oxygen-vacancy–nitrogen complex near the interface of m-HfO2(001) grown on a-SiO2, z = 0.5 Å into m-HfO2, with z = 0 at interface 2
functional: HSE06
remark: one site in one model; this method missed its lab check
transition level above valence band of monoclinic HfO2 (0/-1): 2.14 eV